Calculated properties

r2SCAN predicts that a (010) film of Ru2CuAl3 (about 12 Å thick ({110} on the underlying cubic axes)) has an average DOS within approximately ±0.2 eV of the Fermi level of 0.336 states/eV per atom.
HSE06 predicts that a (100) film of Ba2Cu2O3 (about 13 Å thick (on the ordered crystal's own axes), with Pb for the outermost Ba) has a calculated E_gap of 2.0 eV.
HSEsol gives the (11-20) surface of Y2PtTe (R3m) (12.4 Å film) an electron work function of 3.4 eV.
PET-OMat-S (machine-learned potential) predicts that a Nb dopant on a Ta site (site 3 of 4) in Ta4V2C3 (P3m1, #156) (sublattice concentration 1/16) has a ΔE_sub of 0.2 eV.
BEEF-vdW gives the (11-20) face of ScS (P63/mmc, #194) (7.2 Å slab) (remark: doubtful: it includes the strain energy of another functional's geometry) a γ_surf of 1.1 J/m2.
BEEF-vdW gives NiHg4 (Im-3m, #229) an average DOS within approximately ±0.4 eV of the Fermi level of 0.299 states/eV per atom.
r2SCAN predicts that a neutral O interstitial in Hf3SiC (Cmcm) (30-atom cell) has a largest displacement magnitude among host-lattice atoms of 0.124 Å.
PBEsol gives Fe5Pt4Pd (P2/m, #10) a magnetic moment of 1.6 Bohr magnetons per atom.
N12 gives RuRhNiAl3 (P4mm, #99) an average DOS within approximately ±0.4 eV of the Fermi level of 0.332 states/eV per atom, a G_Hill of 115.1 GPa, an E_Hill of 290.4 GPa, a second-order elastic constant C11 of 333.3 GPa, a second-order elastic constant C12 of 141.6 GPa and a second-order elastic constant C13 of 134.2 GPa.
LDA predicts that a neutral Al vacancy defect (site 4 of 4) in InGaAl4P6 (P3m1, #156) (48-atom host supercell) (remark: doubtful: the moment doesn't fit the electron count, so bands are partly filled on this k-mesh) has a total spin magnetic moment of the cell of 1.2 Bohr magnetons and a maximum site-projected spin moment of 0.533 Bohr magnetons.
HSE06 gives Ta2V3Mo (R-3m, #166) a calculated E_gap of 0.0 eV.
r2SCAN gives a Ga dopant on a Si site in wurtz-stannite Ag2CdSiS4 (sublattice concentration 1/4) a unit-cell edge length a of 7.649 Å, a b of 7.079 Å, a c of 6.618 Å, an average distance from the impurity site to the 4 nearest atoms of 2.272 Å and a relative change in mean atomic volume of 0.682 %.
HSE06 gives the (010) face of Y2Rh2In (Immm, #71) (5.8 Å slab) an electron work function of 3.6 eV.
PET-OMat-S (machine-learned potential) gives La4RuZn3 (Fmmm, #69) an atomic volume of 26 Å3/atom.
PET-OMat-S+D3(BJ) (machine-learned potential) gives a sheet of AgGaP2S6 (C2) (1 layer) a formation energy per atom of -0.4 eV/atom.
r2SCAN predicts that a (010) film of ScZrZn2 (about 14 Å thick ({110} on the underlying cubic axes), with Lu for the outermost Sc) has an electron work function of 3.8 eV.
DD-RSH-CAM gives a S dopant on a Te site (site 3 of 3) in Ba2MnTe3 (Pnma, #62) (sublattice concentration 1/24) (remark: not the ground state) a calculated largest gap near EF of 2.110 eV, a calculated energy separation between the highest filled and lowest empty states of 2.110 eV, a total spin magnetic moment of the cell of 40 Bohr magnetons and a maximum site-projected spin moment of 4.713 Bohr magnetons.
HISS gives the (11-20) surface of RbK3Na2As2 (P3m1) (13.3 Å film) a calculated E_gap of 0.6 eV.
BEEF-vdW predicts that Mg3CdPdPtCu6 (R3m, #160) (remark: doubtful: it includes the strain energy of another functional's geometry) has a mixing enthalpy with respect to R-3m Mg4PdPtCu6 and R-3m Cd4PdPtCu6 of 0.036 meV per atom.
HSE12 gives Ca4PbTe5 (I4/mmm, #139) a calculated E_gap of 1.9 eV.
LDA predicts that the (110) face of TiPtAu (I4mm, #107) (11.8 Å slab) (remark: doubtful: it includes the strain energy of another functional's geometry) has a γ_surf of 2.0 J/m2.
HSE06 gives a neutral Cu vacancy defect in CsCuS (Cmcm, #63) (36-atom host supercell) (remark: doubtful: the k-mesh, or the interpolation on it, may be too coarse) a calculated largest gap near EF of 2.644 eV.
PBEsol predicts that the (101) face of CsHS (I4/m, #87) (12.0 Å slab) has a CBM depth below vacuum of 1.1 eV.
HISS predicts that a thin (100)-oriented layer of PdAu4Ag3 (approximately 10 Å in thickness, {110}-oriented with respect to the parent tetragonal axes) has a calculated E_gap of 0.0 eV.